Q: What does DFT-HSE06 give for rhombohedral ordered Ga0.6Al0.4P0.6Sb0.4 [R3m] (remark: doubtful: it includes the strain energy of another functional's geometry)?
A: The E_form is -0.38 eV/atom.

Q: What does HISS+SOC give for a (100) film of ScAuAg (about 9 Å thick, with Cu for the outermost Ag)?
A: The work function is 3.87 eV.

Q: What does DFT-PBEsol give for tetragonal La2TiIr4P3 [P-4m2]?
A: The N(E) within ~0.4 eV of EF is 0.542 states/eV per atom.

Task: estimate the DFT-HSE06 result for In incorporated on the Sc sublattice (12-fold site) in tetragonal Y2Sc2O [P4/mmm] (1/12 substitution).
Answer: N(E) within ~0.4 eV of EF 0.696 states/eV per atom

Q: What does mBEEF give for rhombohedral Hf2WCr3 [R-3m]?
A: The N(E) within ~0.4 eV of EF is 0.681 states/eV per atom.

Task: estimate the DFT-r2SCAN result for S incorporated on the P sublattice (site 3 of 4) in monoclinic In5Ga2P4As3 [Cm] (1/12 substitution).
Answer: lattice parameter a 7.194 Å, unit-cell parameter b 4.162 Å, c-axis lattice parameter 23.97 Å, ⟨dNN⟩ (dopant site, 4-fold coordination) 2.639 Å and atomic volume change ΔΩ/Ω0 0.779 %

Task: estimate the B3PW91 result for monoclinic Cd2ZnSSe2 [Pm].
Answer: calculated width of the largest electronic gap close to EF 2.025 eV and calculated energy gap between occupied and unoccupied states 2.025 eV

Task: estimate the DFT-HSE06 result for the orthorhombic SrCuMnSe3(110) surface [Cmcm] (film thickness 3.7 Å).
Answer: calculated energy band gap 0.52 eV

Q: What does DD-RSH-CAM give for a neutral Mg-on-Cd antisite defect (site 1 of 2) in trigonal MgCd2Zn3Se6 [P3m1] (periodic cell with 36 atoms)?
A: The calculated width of the largest electronic gap close to EF is 2.445 eV and the calculated energy gap between occupied and unoccupied states is 2.445 eV.

Q: What does SG4 give for Mo3Ir [Pm-3n]?
A: The N(E) within ~0.4 eV of EF is 1.070 states/eV per atom.

Task: estimate the HISS+SOC result for the cubic MgHfNiZn(110) surface [F-43m] (film thickness 8.9 Å).
Answer: calculated energy band gap 0.00 eV

Task: estimate the DFT (LDA) result for a neutral Ni-site vacancy (next to 6 Sn and 3 Y) in trigonal YNiSn [P31m] (vs. pure elements, 27 atoms/cell) (remark: doubtful: it includes the strain energy of another functional's geometry).
Answer: E_f 1.19 eV

Task: estimate the PBEsol+DMFT result for the (010) surface of Co2Ag3Al3 [Cm] (4.3 Å film).
Answer: maximum PM-phase persistent d-shell moment 1.549 μB, largest instantaneous d-shell moment m_inst 1.811 μB and quasiparticle mass enhancement 3.382

Q: What does SG4 give for As incorporated on the Si sublattice (site 1 of 2) in tetragonal Hf5Si4 [P4_12_12] (1/16 substitution)?
A: The N(E) within ~0.4 eV of EF is 0.489 states/eV per atom.

Task: estimate the optPBE-vdW result for monoclinic RbInBr2 [C2/c] (remark: doubtful: it relaxed to a cell whose proportions differ from the given one's by over 8%).
Answer: mean atomic volume 39.8 Å3/atom

Q: What does HISS give for a sheet of Sn2ZrF8 [C2/m] (1 layer)?
A: The calculated energy band gap is 6.25 eV.